H* on O-precovered, Al/Ni-terminated NiAl(110) (10.7 O/nm²), periodic surface cell of 0.94 square nanometres; optB88-vdW//rev-vdW-DF2 (remark: the same calculation in rev-vdW-DF2 missed its lab check on clean surfaces; the surface itself rearranges); E_f [reference species: H2(g)] -0.33 eV; E_ads − E_ads(clean surface), positive if weaker -0.08 eV
Mo(CH3C(CH2)(CH3)N) surface species on the (110) facet of Mo; RPBE//rev-vdW-DF2 (remark: the same calculation in rev-vdW-DF2 missed its lab check); formation energy referenced to solid Mo and gas-phase CH4, NH3 and H2 4.37 eV